Calculated properties

We ran r²SCAN on trigonal Y2HgO4 in P-3m1 and found that its shear modulus is 20 GPa and its Young's modulus is 56 GPa.

We ran r²SCAN on orthorhombic PtGeSe in Pca2_1 and found that its shear modulus is 77 GPa and its Young's modulus is 194 GPa.